Computed values

[rev-vdW-DF2] trigonal hafnium(IV) sulfide (space group #164), 1T polytype, in tension along [0001], other stresses relaxed (remark: the same calculation in r2SCAN+rVV10 missed its lab check): ideal strength in tension (first peak of the true stress vs. strain curve) = 1.60 GPa
[LDA on r²SCAN+rVV10 geometries] ferroelectric Pca2_1 Hf0.5Zr0.5O2(111) film sandwiched between Ru(0001) electrodes under short-circuit conditions, 6 cation planes thick, ordered alloy, hcp Ru strained to fit the film, abrupt single-domain model, polarization counted from cubic fluorite, with Sc in place of all the outermost cations and 1/2 O removed for each outermost cation at its top interface, polarized toward the top interface (remark: not checked against measurements): Φn(top interface) − Φn(stoichiometric top interface) = 0.10 eV
[r²SCAN with HSE06 band edges] cubic boron monophosphide, Mn interstitial, in the growth that favours it most, with chemical potentials relative to the elements of -0.68 eV for Mn (remark: a lower state may be missing; not checked against measurements): formation energy in the +2 charge state with the Fermi level at the valence band maximum = 3.42 eV, formation energy in the +1 charge state with the Fermi level at the valence band maximum = 3.58 eV, formation energy in the 0 charge state with the Fermi level at the valence band maximum = 4.42 eV, formation energy in the -1 charge state with the Fermi level at the valence band maximum = 5.92 eV, formation energy in the -2 charge state with the Fermi level at the valence band maximum = 8.84 eV, formation energy with the Fermi level at midgap = 4.42 eV
[DFT (LDA)] Ti-doped rock-salt MgO (1 Ti replacing Mg, 1 Mg vacancy, 16 formula units), lowest arrangement found, stress-free, space group I4/mmm, pseudocubic axes a ≤ b ≤ c, single domain at 0 K and fixed strain (remark: not checked against measurements; r2SCAN+rVV10 misses the rise in permittivity seen in real (Be,Mg)O films): ΔD/(ε0 ΔE) along b between E = ±1 MV/cm = 12.9, induced polarisation along the b axis at 1 MV/cm = 1.06 μC/cm², energy storage density at 1 MV/cm along b = 0.53 J/cm³
[r²SCAN on r²SCAN+rVV10 geometries] hydroxylated α-Al2O3(0001) termination with 15.3 μ-OH/nm², intact adsorbed BuNH2, coverage 0.73 per nm²: ΔE_vac (adsorbate-covered minus adsorbate-free surface) = -0.19 eV
[LC-ωPBE-D3(BJ)/SMD//B3LYP-D4] NH3-assisted Si(NH2)2F-N(SiH3)2 + H2O reaction (aqueous Si–N cleavage, silicon nitride cluster model), 3 further explicit waters, etchant at 1 mol/L, associative path (remark: this method missed its lab check): Gibbs energy of the fifth transition state relative to the separated reactants (Si-O forms, 25 °C) = 44.6 kJ/mol, ΔG(INT5, adduct) at 25 °C relative to separated reactants = -37.5 kJ/mol, relative Gibbs energy of adduct IM6 at 25 °C (separated reactants = 0) = 26.0 kJ/mol, ΔG of the seventh saddle point relative to separated reactants, transfer of H, 25 °C = 34.1 kJ/mol, Gibbs free energy of intermediate 7 (adduct) relative to the separated reactants at 25 °C = 24.9 kJ/mol, Gibbs energy of the eighth transition state relative to the separated reactants (Si-N breaks, 25 °C) = 30.6 kJ/mol
[LAK on r²SCAN geometries] amorphous indium gallium oxide with an atomic In:Ga ratio of 1:1, O atom (bonded to 2 In and 1 Ga; 3.20 Å from the defect) at an O vacancy holding one H (charge +1; as H on metal; the missing O was bonded to 1 In and 2 Ga; nearest metals Ga at 1.9 Å, Ga at 1.9 Å, In at 2.4 Å, In at 3.4 Å and Ga at 3.5 Å) (remark: such values missed their lab check; a learned potential made the glass): ¹⁷O quadrupolar coupling constant C_Q = 5.68 MHz
[r²SCAN with HSE06 band edges] ZrSiO4 (space group I41/amd), interstitial As (remark: a lower state may be missing; an unsure finite-size correction; the host's gap may be too narrow; the guest may have taken a host atom's site): E(+3/+5) - E_VBM = 1.70 eV, E_CBM - E(+3/+5) = 4.74 eV, E(+1/+3) - E_VBM = 3.65 eV, E_CBM - E(+1/+3) = 2.80 eV
[RPBE//rev-vdW-DF2] NH2_ad on the rhodium (211) facet already bearing Cp ligands at a surface density of 1.7 nm⁻², 1.78 nm² cell (remark: the same calculation in rev-vdW-DF2 missed its lab check on clean surfaces; the search may have missed a lower arrangement of the layer): formation energy w.r.t. NH3(g) + H2(g) = -0.43 eV
[harmonic transition-state theory on r²SCAN+rVV10//rev-vdW-DF2] the reaction dmap* → CH3N(CH3)CH2C(CH3)O* + H* on Al/Cu-terminated η2-CuAl(001) (axes b < c < a), dmap: 1-dimethylamino-2-propoxide (remark: the same calculation in rev-vdW-DF2 missed its lab check on barriers): log10 of the forward rate constant in s⁻¹ at 200 °C = -3.0, log10 of the forward rate constant in s⁻¹ at 300 °C = -0.1, log10 of the forward rate constant in s⁻¹ at 400 °C = 1.9, common logarithm of the rate constant of the back reaction in s⁻¹ per site, at 300 °C and unit coverages = 1.9
[DFT-HSE06] monoclinic gallium sesquioxide, C substituting for O paired with Si substituting for Ga, charge 0, spin 1/2, on the Ga site with 4 O at a mean 1.84 Å and the O site with 3 Ga at a mean 1.87 Å, about C1 symmetry, nucleus: Si with 3 O at 1.67 to 1.68 Å and 1 C at 1.77 Å, part of the defect, 1.77 Å from the atom with the most spin: Voronoi spin population of the atom = 0.029 electrons, integrated s spin density inside the atomic PAW sphere = -0.005 electrons, atomic p spin population ρp (PAW sphere) = -0.001 electrons, Nd↑ − Nd↓ in the atom's PAW sphere = 0.013 electrons
[r²SCAN molecular dynamics] clean W(110) surface, one impact of a neutral 25 eV Ne atom, incident along the normal, aimed at a point 0.1 Å from the highest W atom, on a line that passes 0.10 Å from W at the top and 1.48 Å from W 2.1 Å below the top, slab at 0 K, depths below the host's highest atom, negative above it (remark: one trajectory, not a mean): kinetic energy (KE) of the substrate atoms at a simulation time of 0.8 fs = 0.00 eV, kinetic energy (KE) of the substrate atoms at a simulation time of 5 fs = 0.00 eV, kinetic energy (KE) of the substrate atoms at a simulation time of 9.3 fs = 0.00 eV, kinetic energy (KE) of the substrate atoms at a simulation time of 13.5 fs = 0.00 eV, kinetic energy (KE) of the substrate atoms at a simulation time of 19.1 fs = 2.33 eV, kinetic energy (KE) of the substrate atoms at a simulation time of 21.7 fs = 6.04 eV